{"compound": "monoclinic ordered Sc0.25Al0.75N", "space_group": "Cm", "method": "r2SCAN", "magnetic moment [μB/atom]": 0.00}
{"compound": "monoclinic SrLaMgRuO6", "space_group": "P21", "method": "r2SCAN", "magnetic moment [μB/atom]": 0.00}
{"compound": "trigonal Ag2InAlO4", "space_group": "P-3m1", "method": "r2SCAN", "magnetic moment [μB/atom]": 0.00}
{"compound": "cubic Hf2CoIn", "space_group": "Fm-3m", "method": "r2SCAN", "magnetic moment [μB/atom]": 0.00}
{"compound": "orthorhombic CaPdIn", "space_group": "Pnma", "method": "r²SCAN+rVV10", "magnetic moment [μB/atom]": 0.00}
{"compound": "tetragonal Ag2MnGeS4", "space_group": "I-4", "method": "r2SCAN", "magnetic moment [μB/atom]": 0.00}
{"compound": "rhombohedral Ba4OF3", "space_group": "R-3m", "method": "r2SCAN", "magnetic moment [μB/atom]": 0.00}
{"compound": "Fe5Ni2", "space_group": "I4/mmm", "method": "r2SCAN", "remark": "the magnetic order is undecided", "magnetic moment [μB/atom]": 2.16}
{"compound": "monoclinic Ba2Cu(PO4)2", "space_group": "C2/m", "method": "r²SCAN+U", "magnetic moment [μB/atom]": 0.00}
{"compound": "orthorhombic Y2Rh3Ga9", "space_group": "Cmcm", "method": "r2SCAN", "magnetic moment [μB/atom]": 0.00}
{"compound": "Zn4Se3S", "space_group": "I-42m", "method": "r²SCAN+rVV10", "magnetic moment [μB/atom]": 0.00}
{"compound": "Tl2BaTe2", "space_group": "R-3m", "method": "r²SCAN+rVV10", "magnetic moment [μB/atom]": 0.00}
{"compound": "Zr2Co21B6", "space_group": "Fm-3m", "method": "r2SCAN", "magnetic moment [μB/atom]": 0.95}
{"compound": "PrAlO3", "space_group": "R-3c", "method": "r²SCAN+rVV10", "remark": "4f moments left out", "magnetic moment [μB/atom]": 0.00}
{"compound": "Cs2PaF6", "space_group": "P-3m1", "method": "r²SCAN+rVV10", "remark": "the magnetic order is undecided", "magnetic moment [μB/atom]": 0.11}
{"compound": "TiWO4", "space_group": "I41/amd", "method": "r²SCAN+U", "magnetic moment [μB/atom]": 0.33}